{"compound": "methylated amorphous SiO2 (a model of SiOCH), with 2.8 Si-CH3 and 1.4 OH per nm²", "system": "reaction O-H* + RuCpEt(CO)2 → O-RuEt(CO)2* + CpH (RuCpEt(CO)2 = dicarbonyl(cyclopentadienyl)(ethyl)ruthenium), 1.45 nm² cell", "method": "r2SCAN+rVV10", "remark": "not checked against measurements; one patch of a glass that a learned potential made; the slab may have a lower form", "reaction energy (from the separated reactants to the adsorbed products) [eV]": 0.19, "reaction energy (from the separated reactants to the separated products) [eV]": 1.24, "desorption energy of the gaseous product [eV]": 1.05}
{"compound": "polar orthorhombic (space group No. 29) ZrO2 co-substituted with La (6.25% of cation sites) and Ti (3.12% of cation sites) plus compensating O-site vacancies (1.56% of O sites)", "system": "zero external stress, random alloy modelled by one Zr29La2TiO63 SQS", "method": "DFT (LDA)", "remark": "not checked against measurements", "Hill bulk modulus [GPa]": 207, "Hill shear modulus [GPa]": 95}
{"compound": "HNMe2 adsorbed on bare anatase TiO2(101)", "system": "coverage 0.86 per nm², intact", "method": "RPBE-D3//r2SCAN+rVV10", "adsorption energy (negative if bound) [eV]": -1.36}
{"compound": "two-atom system of uncharged Ba and Ta in free space", "system": "lowest-energy electronic state found", "method": "scalar-relativistic r2SCAN", "highest occupied orbital energy (2.6 Å apart) [eV]": -2.77}